With DFT-r2SCAN, we obtain for orthorhombic SrAuAs2 (Cmcm) a product of resistivity and electron mean free path along the least favourable axis of 75.3 ×10⁻¹⁶ Ω m².